DFT results

r2SCAN meta-GGA gives Nb$_{3}$O$_{5}$ (space group #8) (spin polarisation off) a density of 6.24 g/cm³, a cohesive energy of 6.79 eV/atom and a states at Fermi level of 0.243 per eV per atom. r²SCAN+rVV10 predicts that Ti2TaNb7Te16 (space group P-6m2) has a volume of 25.6 Å³ per atom.